DFT results

Q: What does PBEsol give for H diffusion along the Σ13 (510)[001] symmetric tilt grain boundary in bcc Mo (remark: the same calculation in r2SCAN missed its lab check)?
A: The energy of substitutional H above the most favourable H configuration there is 1.35 eV and the relative energy of interstitial H, referenced to the most stable H state there is 0.00 eV.

Task: estimate the RPBE result for H diffusion in fcc Al along the Σ3 (111) symmetric tilt grain boundary with tilt axis [11̄0] (remark: the same calculation in r2SCAN missed its lab check).
Answer: energy of substitutional H above the most favourable H configuration there 0.26 eV and relative energy of interstitial H, referenced to the most stable H state there 0.00 eV

Q: What does rev-vdW-DF2 give for H diffusion along the coincidence interface of Rh(111) with two sheets of graphene (matched at 13:16 surface cells, rotated by 13.9°, graphene strained by -1.6% and -1.6%) (remark: the same calculation in r2SCAN missed its lab check; an idealized interface)?
A: The energy of substitutional H above the most favourable H configuration there is 1.29 eV and the relative energy of interstitial H, referenced to the most stable H state there is 0.00 eV.

Task: estimate the RPBE result for H diffusion along the Σ5 (210)[001] symmetric tilt grain boundary in bcc Nb (remark: the same calculation in r2SCAN missed its lab check).
Answer: energy of substitutional H above the most favourable H configuration there 0.94 eV and relative energy of interstitial H, referenced to the most stable H state there 0.00 eV

Task: estimate the PBEsol result for H diffusion in fcc Cu along the Σ3 (112) symmetric tilt grain boundary with tilt axis [11̄0] (remark: the same calculation in r2SCAN missed its lab check).
Answer: energy of substitutional H above the most favourable H configuration there 0.67 eV and relative energy of interstitial H, referenced to the most stable H state there 0.00 eV

Task: estimate the RPBE result for H diffusion along the coincidence interface between Cu (111) and Ti (0001) (coincidence lattice with 4:3 surface cells, θ = 30°, ε(Ti) = -0.6%, -0.6%) (remark: the same calculation in r2SCAN missed its lab check; an idealized interface).
Answer: energy of substitutional H above the most favourable H configuration there 0.79 eV